Calculated properties

| Crystal | Symmetry | Method | Remark | Highest zone-center phonon [cm⁻¹] |
|---|---|---|---|---|
| LiLuS₂ | I4₁/amd, #141 | DFT-PBEsol | without LO-TO splitting | 298 |